compound & case & functional & remark & n-type barrier-height shift at the top interface compared with the unmodified one [eV] \\
\hline
orthorhombic (Pca2_1) Hf$_{0.5}$Zr$_{0.5}$O$_2$(001) ferroelectric capacitor with Mo(110) electrodes at zero bias & 8 cation planes thick, ordered alloy, bcc Mo strained to fit the film, abrupt single-domain model, polarization counted from cubic fluorite, with Al in place of the metal of the electrode's first plane at its top interface, polarized away from the top interface & RPBE on r2SCAN+rVV10 geometries & not checked against measurements; an electrode reconstructed & -0.28 \\
TiN/o-Hf$_{0.5}$Zr$_{0.5}$O$_2$/TiN stack in short circuit ((001)-oriented Pca2_1 film, Ti-terminated (111) electrodes) & 8 cation planes thick, ordered alloy, rock-salt TiN strained to fit the film, abrupt single-domain model, polarization counted from cubic fluorite, with Nb in place of the metal of the electrode's first plane at its top interface, polarized toward the top interface & TASK on r2SCAN+rVV10 geometries & not checked against measurements; the reference film became distorted at an interface & 1.66 \\
short-circuited Mo(110)/wurtzite Al$_{0.67}$Sc$_{0.33}$N(0001)/Mo(110) capacitor & 8 cation planes thick, ordered alloy with zigzag chains of the rarer cation, bcc Mo strained to fit the film, abrupt single-domain model, with Ta in place of the metal of the electrode's first plane at its top interface, polarized toward the top interface & PBEsol on r2SCAN+rVV10 geometries & not checked against measurements & 0.02 \\